First-principles data

breakup of free C2F5Br⁺ into the CF3⁺ fragment ion and its neutral partner CF2Br, parent molecule: bromopentafluoroethane; ωB97M-V//ωB97X-D3(BJ) (remark: not checked against measurements); dissociation energy at 0 K: 1.68 eV
fragmentation pathway [SiHFClI]⁺ → SiHClI + [F]⁺ (gas phase); ωB97M-V//ωB97X-D3(BJ) (remark: not checked against measurements); dissociation energy at 0 K: 14.13 eV
gas-phase dissociation CNMe⁺ → NMe⁺ (rearranged) + C, parent molecule: methyl isocyanide; ωB97M-V//ωB97X-D3(BJ) (remark: not checked against measurements); dissociation energy at 0 K: 4.92 eV
BF⁺ formation via neutral loss of NH3 from BF(NH3)⁺ in the gas phase; ωB97M-V//ωB97X-D3(BJ) (remark: not checked against measurements); dissociation energy at 0 K: 3.91 eV
the gas-phase dissociation Hf(OtBu)3⁻ → Hf(OtBu)2⁻ + OtBu; ωB97M-V//ωB97X-D3(BJ) (remark: not checked against measurements); dissociation energy at 0 K: 5.12 eV
gas-phase dissociation CH2C≡CH⁺ → C2H⁺ + CH2, parent molecule: propargyl radical; ωB97M-V//ωB97X-D3(BJ) (remark: not checked against measurements); dissociation energy at 0 K: 9.26 eV
gas-phase dissociation ZnMe(CH2Ph)⁻ → ZnMe⁻ + CH2Ph; ωB97M-V//ωB97X-D3(BJ) (remark: not checked against measurements; the ion is at best metastable); dissociation energy at 0 K: 1.60 eV
the gas-phase dissociation Al(C5Me5)Me2⁺ → AlMe2 + C5Me5⁺; ωB97M-V//ωB97X-D3(BJ) (remark: not checked against measurements); dissociation energy at 0 K: 3.28 eV
loss of Br⁻ from gaseous ReOBr⁻ to give ReO; ωB97M-V//ωB97X-D3(BJ) (remark: not checked against measurements; a ground state's spin is unsure; lacks the spin-orbit correction); dissociation energy at 0 K: 2.68 eV
fragmentation pathway [ReBr5]⁺ → ReBr4 + [Br]⁺ (gas phase); ωB97M-V//ωB97X-D3(BJ) (remark: not checked against measurements; far from the other functionals); dissociation energy at 0 K: 4.35 eV
gas-phase dissociation TaCl2(NMe2)⁻ → TaCl2 + NMe2⁻; ωB97M-V//ωB97X-D3(BJ) (remark: not checked against measurements; a ground state's spin is unsure); dissociation energy at 0 K: 4.47 eV
fragmentation pathway [C2N2]⁺ → NCC + [N]⁺ (gas phase), parent molecule: cyanogen; ωB97M-V//ωB97X-D3(BJ) (remark: not checked against measurements); dissociation energy at 0 K: 10.04 eV
fragmentation pathway [BH(OH)]⁺ → B(OH) + [H]⁺ (gas phase); ωB97M-V//ωB97X-D3(BJ) (remark: not checked against measurements); dissociation energy at 0 K: 8.85 eV
the gas-phase dissociation Ir(OH)⁺ → Ir⁺ + OH; ωB97M-V//ωB97X-D3(BJ) (remark: not checked against measurements; a ground state's spin is unsure); dissociation energy at 0 K: 3.52 eV
the gas-phase dissociation SnMe3(GeH3)⁺ → SnMe2(GeH3) + CH3⁺; ωB97M-V//ωB97X-D3(BJ) (remark: not checked against measurements); dissociation energy at 0 K: 4.41 eV
dissociation of PtF⁻ into Pt⁻ and F in the gas phase; ωB97M-V//ωB97X-D3(BJ) (remark: not checked against measurements; unsure, as CCSD(T) disagrees); dissociation energy at 0 K: 3.92 eV
gas-phase dissociation SiCl3(NHtBu)⁺ → SiCl3⁺ + NHtBu; ωB97M-V//ωB97X-D3(BJ) (remark: not checked against measurements); dissociation energy at 0 K: 3.43 eV
gas-phase dissociation Si(SiMe3)F3⁻ → Si(SiMe3)F2⁻ + F; ωB97M-V//ωB97X-D3(BJ) (remark: not checked against measurements; the ion is at best metastable; a dipole-bound anion wouldn't show in this basis); dissociation energy at 0 K: 4.72 eV
ScH2⁺ → ScH⁺ + H (gas phase); ωB97M-V//ωB97X-D3(BJ) (remark: not checked against measurements; a ground state's spin is unsure); dissociation energy at 0 K: 2.27 eV
the gas-phase dissociation CrOCl3⁻ → CrOCl2⁻ + Cl; ωB97M-V//ωB97X-D3(BJ) (remark: not checked against measurements; unsure, as CCSD(T) disagrees); dissociation energy at 0 K: 3.54 eV
fragmentation pathway [RuCl3(OH)]⁺ → RuCl2(OH) + [Cl]⁺ (gas phase); ωB97M-V//ωB97X-D3(BJ) (remark: not checked against measurements; a ground state's spin is unsure); dissociation energy at 0 K: 5.84 eV
gas-phase dissociation Si(NMe2)2(NEtMe)⁺ → Si(NMe2)(NEtMe)⁺ + NMe2; ωB97M-V//ωB97X-D3(BJ) (remark: not checked against measurements); dissociation energy at 0 K: 4.58 eV
loss of Cl⁻ from gaseous SnCl2I2⁻ to give SnClI2; ωB97M-V//ωB97X-D3(BJ) (remark: not checked against measurements); dissociation energy at 0 K: 2.58 eV
gas-phase dissociation GaCl2(NEt2)⁻ → GaCl2 + NEt2⁻; ωB97M-V//ωB97X-D3(BJ) (remark: not checked against measurements); dissociation energy at 0 K: 3.63 eV